ωB97M-V/C-PCM//B3LYP-D4 gives the aqueous cleavage of the Si-Sn bond of SiF3-SnH3 (a cluster model of SiGeSn) by OH⁻ (3 further explicit waters, etchant at 1 mol/L, associative path) (remark: this method missed its lab check; the change with temperature is unreliable; rough, as its top isn't a saddle) a log10 of the reaction rate per bond in 1/s from the Eyring equation at 80 °C with 1 M etchant of 5.5.
DFT-r2SCAN predicts that NiAl [Pm-3m] (in compression along [100], other stresses relaxed) (remark: past the first instability in r2SCAN) has a strain perpendicular to both the compression axis and [010] at 12% axial shortening of 4.7 %, a strain perpendicular to both the compression axis and [010] at 14% axial shortening of 5.4 %, a strain perpendicular to both the compression axis and [010] at 16% axial shortening of 6.0 %, a strain perpendicular to both the compression axis and [010] at 18% axial shortening of 6.7 %, a strain perpendicular to both the compression axis and [010] at 20% axial shortening of 7.3 % and a strain perpendicular to both the compression axis and [010] at 22% axial shortening of 8.0 %.
r2SCAN+rVV10 gives PCl3 adsorbed on Si(111), with one H on each top Si atom (coverage 0.87 per nm², intact) a q_ads (Bader, net) of -0.03 e and a vacuum-level change caused by the adsorbate of 0.21 eV.
DFT-r2SCAN predicts that a Ga atom (bonded to 4 O; to 5 O without the defect; 2.24 Å from the defect) at an O vacancy (charge 0; the missing O was bonded to 4 Ga; nearest metals Ga at 1.4 Å, Ga at 2.0 Å, Ga at 2.1 Å, Ga at 2.2 Å and Ga at 3.4 Å) in Ga2O3 in the amorphous state (remark: not checked against measurements; a learned potential made the glass; with the core hole its sign may differ) has a Ga 1s BE shift (initial state only) vs. mean Ga BE of the defect-free film of 0.35 eV and an initial-state gallium 1s core-electron binding energy minus that of the same atom without the defect of 0.29 eV.
r2SCAN+rVV10 predicts that a Cl atom (bonded to Si; one of 2 alike) of intact adsorbed SiCl4 on NH2/NH-terminated β-Si3N4(0001) with 6.0 NH2 nm⁻² and 6.0 NH nm⁻² (coverage = 0.67/nm2) has a bonded Cl–Si distance of 2.07 angstrom and a vertical distance above the highest heavy atom of the adsorbate-free surface of 3.0 angstrom.
B2GP-PLYP-D3(BJ)//ωB97X-D3(BJ) predicts that the dissociative (e,2e) reaction of gas-phase SnCl4(OH2) leading to neutral SnCl3(OH2) and the Cl⁺ ion (remark: not checked against measurements) has a 0 K thermochemical threshold energy of 16.28 eV.
DFT-r2SCAN gives a Ga atom (bonded to 4 O; 3.08 Å from the defect) at an O vacancy (charge +2; the missing O was bonded to 2 In, 1 Ga and 1 Zn; nearest metals Ga at 2.1 Å, In at 2.2 Å, In at 2.7 Å, Zn at 2.9 Å and Ga at 3.1 Å) in low-density a-InGaZnO4 (ρ = 4.75 g/cm³) (remark: such values missed their lab check; a learned potential made the glass; includes a lasting rearrangement of the glass) a C_Q(⁷¹Ga) of 22.7 MHz and an EFG tensor asymmetry of 0.27.
r2SCAN+rVV10 predicts that the reaction MoO2Cl2 → MoOCl2* + O* (dissociative adsorption) on uncovered Cu(111) surface (cell cross-section 0.88 nm² parallel to the surface) (remark: a structure isn't fully relaxed) has a ΔE_ZPE of the product state, referenced to the separated reactants of -0.01 eV.